Computed values

Within r²SCAN, Zn3CdSe4 (space group P-43m, no. 215) is found to have an energy relative to the composition-weighted average of ZnSe and CdSe in their F-43m forms of 14.39 meV per atom.